Calculated properties

Calculations on Y3Mg3RhPd2 (P-62m) with DFT-r2SCAN yield a mean net atomic charge of Y from Bader analysis of 1.59 e, a mean net atomic charge of Mg from Bader analysis of 1.36 e, a mean net atomic charge of Rh from Bader analysis of -3.60 e and a mean net atomic charge of Pd from Bader analysis of -2.61 e.
With DFT-r2SCAN, we obtain for NaSbSeS (R3m) a mean net atomic charge of Na from Bader analysis of 0.86 e, a mean net atomic charge of Sb from Bader analysis of 1.19 e, a mean net atomic charge of Se from Bader analysis of -0.95 e and a mean net atomic charge of S from Bader analysis of -1.09 e.
With DFT-r2SCAN, we obtain for YZr₂Rh₂ (I4/mmm) a mean net atomic charge of Y from Bader analysis of 1.63 e, a mean net atomic charge of Zr from Bader analysis of 1.27 e and a mean net atomic charge of Rh from Bader analysis of -2.09 e.
With DFT-r2SCAN, we obtain for Fe₁₄AlSi (P4/mmm) a mean net atomic charge of Fe from Bader analysis of -0.07 e, a mean net atomic charge of Al from Bader analysis of 1.39 e and a mean net atomic charge of Si from Bader analysis of -0.35 e.